HSEsol predicts that α-quartz GeO2 [P3_221] has a calculated band gap of 5.33 eV. In the lab, it shows a band gap of 6.6 eV (hexagonal, quartz type).

r2SCAN gives the (110) surface plane of α-CsCl (5.7 Å film) a calculated band gap of 5.22 eV. In the lab, bulk CsCl (Pm-3m) shows a band gap of 8.3 eV.